Computed values

At the r²SCAN level, the (11-20) surface of C2Ge2Si3Ta [P3m1, No. 156] (8.4 Å thin film) (remark: doubtful: it includes the strain energy of another functional's geometry) shows a surface energy of 0.72 J m⁻². According to r²SCAN, the (110) surface of CoMnPd2 [Pmmm, No. 47] (8.9 Å thin film) (remark: doubtful: it includes the strain energy of another functional's geometry) has a surface energy of 1.43 J m⁻². At the PBEsol level, the (0001) surface of S4V3 [P6_3/m, No. 176] (8.0 Å thin film) shows a surface energy of 1.13 J m⁻². At the SevenNet-0 (machine-learned potential) level, the (110) surface of NbO [Pm-3m, No. 221] (13.8 Å thin film) shows a surface energy of 1.56 J m⁻².